r2SCAN+rVV10//rev-vdW-DF2 predicts that the reaction Hf(NH2)CpCl2* → Hf(NH2)Cl2* + (Cp)* on Hf/N-terminated HfN(100) (remark: this method puts whole depositions too far uphill) has a reaction energy for separately adsorbed reactants and products of 0.48 eV.
r2SCAN+rVV10 predicts that the etch step (*Sb)2(*SbH)GaBr → the surface without it + GaBr(g) (GaBr leaving; once the site has reacted with 1 HBr) on clean GaSb(110) slab (1.58 nm² cell) (remark: not checked against measurements) has a ΔE to the separated products of 2.22 eV and an E_des(product) of 1.14 eV.
rev-vdW-DF2//r2SCAN+rVV10 gives the etch step HF(g) → F (on 1 Hf) + H (on 1 O), with the surface's H-O formed, and O-H parted (HF splitting its H-F bond, starting over Hf and O) on hydroxylated monoclinic HfO2(-111), with 2.3 terminal OH and 2.3 bridging OH per nm² (1.31 nm² cell) (remark: not checked against measurements) a product energy with respect to the separated reactants of -1.57 eV.
rev-vdW-DF2 predicts that the dissociation of adsorbed AlHF2 into adsorbed AlHF and F on Pt(111) (remark: this method puts whole depositions too far uphill) has a reaction energy for separately adsorbed reactants and products of 1.20 eV.
r2SCAN on r2SCAN+rVV10 geometries gives the reaction Si-H + HCl → Si-Cl + H2 of one molecule with one Si-H bond in amorphous SiCN:H dielectric whose H atomic fraction is 21% (represented by Si46N32C26H28) (mean over 3 typical bonds) (remark: the same calculation in r2SCAN+rVV10 missed its lab check on reaction energies; the glass is a bond-switching model; this glass's gap and easiest reactions may be those of defects; many such bonds gave no path) a net reaction energy (zero at infinitely separated molecule and glass, byproduct evolved as free gas, exothermic negative) of -0.70 eV.
rev-vdW-DF2 predicts that the dissociation step AlH2(N(CH3)2)(ad) → AlH2(ad) + N(CH3)2(ad) on the Al-terminated NiAl(100) slab (remark: this method puts whole depositions too far uphill) has a reaction energy for separately adsorbed reactants and products of 0.11 eV.
r2SCAN+rVV10//rev-vdW-DF2 gives the dissociation of adsorbed N2H4 into adsorbed NH2NH and H on CO-precovered Mo(110) (7.1 CO per nm²) (1.12 nm² cell) (remark: not checked against measurements) a reaction energy for separately adsorbed reactants and products of -0.74 eV.
rev-vdW-DF2 predicts that the reaction cyclo[C(CHCHO)CHCHCHCH]* → cyclo[C(CHCO)CHCHCHCH]* + H* on Rh(100) (remark: not checked against measurements) has a reaction energy for separately adsorbed reactants and products of -0.03 eV.
rev-vdW-DF2 predicts that the reaction SiH2Cl2* → SiH2Cl* + Cl* on Si-terminated IrSi(011) (axes b < a < c) precovered with 2.5 CH2CHCH2 per nm² (1.57 nm² cell) (remark: not checked against measurements) has a reaction energy for separately adsorbed reactants and products of -1.54 eV.
rev-vdW-DF2//r2SCAN+rVV10 gives the etch step PF3(g) → F (on 2 Mg) + PF2 (on 2 Mg and 1 O), with the surface's Mg-O parted (PF3 breaking its P-F bond) on clean (100) facet of MgO (1.41 nm² cell) (remark: not checked against measurements; the product is barely a minimum) an energy of reaction (infinitely separated reactants to product) of -0.19 eV.
optB88-vdW//rev-vdW-DF2 predicts that *Al(CH3) → *Al + *CH3 on RuAl(110), Al/Ru-terminated (remark: this method puts whole depositions too far uphill) has a reaction energy for separately adsorbed reactants and products of 0.43 eV.
RPBE//rev-vdW-DF2 gives the step Al(CH3)2* + ZrBr4* → Al(CH3)2Br* + ZrBr3* on ZrAl3(110) (D0_23 structure, Al-terminated) (remark: this method puts whole depositions too far uphill) a reaction energy for separately adsorbed reactants and products of 0.30 eV.
rev-vdW-DF2//r2SCAN+rVV10 gives the etch step (*O)2SiF2 + HF(g) + NH3(g) → (*O)SiF3 + *OH + NH3(g) (HF breaking the Si-O back bond, with NH3 as the proton's relay) on OH-terminated a-SiO2, 4.1 OH/nm² (at a site where one Si atom starts bonded to F at 1.58, F at 1.58, O at 1.59, O at 1.61 Å, 1.45 nm² cell) (remark: not checked against measurements; one patch of a glass that a learned potential made; one site of one small amorphous model; the reference surface relaxed to a lower form; the surface is metastable, as it has a lower form) a reaction energy from the separated reactants to the separated products of -0.27 eV and a reaction energy ΔE = E(separated products) − E(separated reactants), best site found of -0.53 eV.
HSE06-D3(BJ)//r2SCAN+rVV10 predicts that the reaction H2O(g) → OH* + H* (dissociative adsorption; OH goes to the In adatom and H to the N rest atom) at an adatom and the nearest rest atom (bare In and bare N) on clean InN(000-1)-2×2 with In adatoms (1.30 nm² cell) (remark: not checked against measurements) has an E_rxn (product vs. separated reactants) of -2.88 eV.
RPBE//r2SCAN+rVV10 gives the reaction CH3* + H* → CH4(g) (recombinative desorption) at two bonded surface atoms (In-CH3 and Sb-H) on InSb (110) surface, otherwise clean (1.80 nm² cell) (remark: not checked against measurements) an E_rxn to fully separated products of -1.10 eV, a ΔE(ads. products), pre-desorption reaction energy of -0.99 eV and an energy required to desorb the gaseous product of -0.11 eV.
rev-vdW-DF2 predicts that the surface reaction SiH2Cl2* → SiH2Cl* + Cl* on CoSi (100), Co/Si-terminated, carrying 1.9 Cp per nm² beforehand (1.56 nm² cell) (remark: not checked against measurements) has a reaction energy for separately adsorbed reactants and products of -0.07 eV.
r2SCAN+rVV10//rev-vdW-DF2 gives the splitting of surface-bound SiBr2CH3 into surface-bound SiBrCH3 and one bromine adatom on the silicon/titanium-terminated (131) face of C54 TiSi2 (a-axis shortest, c-axis longest) (remark: not checked against measurements) a reaction energy for separately adsorbed reactants and products of -0.38 eV.
optB88-vdW//rev-vdW-DF2 predicts that the reaction Cu(hfac)(vtms)* → Cu(hfac)* + vtms* on Cu(111) (hfac: hexafluoroacetylacetonate, vtms: vinyltrimethylsilane, SiC5H12) (remark: this method puts whole depositions too far uphill) has a reaction energy for separately adsorbed reactants and products of 0.56 eV.
r2SCAN+rVV10 predicts that the reaction O-H* + O-Zr(NEtMe)3* → (O)2Zr(NEtMe)2* + HNEtMe (later ligand exchange; following O-H* + Zr(NEtMe)4 → O-Zr(NEtMe)3* + HNEtMe; the grafted Zr is bonded to one O and one OH of the surface) on hydroxylated hexagonal La2O3(0001), with 10.0 OH per nm² (1.20 nm² cell) (remark: not checked against measurements) has an E_rxn to fully separated products of 0.31 eV, a ΔE_rxn (separated products, best site found) of 0.22 eV, a ΔE(ads. products), pre-desorption reaction energy of -0.54 eV and an energy required to desorb the gaseous product of 0.85 eV.
r2SCAN+rVV10 gives the reaction Si-O + H2S → Si-SH + H-O of one molecule with one Si-O bond in Si32C16O48H32 supercell representing OSG (SiCOH) with one CH2 bridge per three oxygen bridges (at one 1.63 Å bond picked for a low transition state, with the attacked Si bonded to 3 O and 1 C, and the leaving O to 2 Si at an angle of 138° to the bond) (remark: this method missed its lab check on reaction energies; the glass is a bond-switching model) a net reaction energy E_rxn (reference: molecule in vacuum and empty glass matrix, negative values favorable) of 0.98 eV.
optB88-vdW//rev-vdW-DF2 predicts that SiH3Cl(ads) → SiH2Cl(ads) + H(ads) on Si-terminated Mo3Si(110), PF3-precovered at 3.7 nm⁻² (1.35 nm² cell) (remark: not checked against measurements; the layer rearranges into a higher form than its reference, and a lower one may exist) has a reaction energy for separately adsorbed reactants and products of -0.08 eV.
r2SCAN+rVV10 gives the reaction O-AlMeCl* + O → O-AlCl(CH2)* + OH (hydrogen abstraction by a radical; following O-H* + AlMe2Cl → O-AlMeCl* + CH4; the grafted Al is bonded to one O and two OH of the surface) on hydroxylated α-Al2O3(0001), with 15.3 bridging OH per nm² (1.37 nm² cell) (remark: not checked against measurements) a reaction energy from separated reactants to separated products of -0.36 eV, a reaction energy ΔE_r before product desorption, referenced to the separated reactants of -1.07 eV and a ΔE_des (gaseous product) of 0.71 eV.
r2SCAN+rVV10//rev-vdW-DF2 predicts that Al(CH3)3F* + WOF3* → Al(CH3)2F* + WO(CH3)F3* on W(110) (remark: this method puts whole depositions too far uphill; a pose with a barely broken bond is lower; a bond is so stretched that an adsorbate may be little more than its pieces) has a reaction energy for separately adsorbed reactants and products of -0.50 eV.
RPBE//r2SCAN+rVV10 predicts that the reaction NH2* → NH* + H* (decomposition of an adsorbed fragment; the group's H moves to a surface Si atom that is two bonds from its site, and its N atom bonds to a surface Si atom that is bonded to its site) at the two atoms of one dimer (Si-NH2 and Si-H) on otherwise clean Si(001)-2×1 (2.36 nm² cell) (remark: not checked against measurements) has a reaction energy of 0.86 eV and a ΔE_r (product at best site found) of 0.10 eV.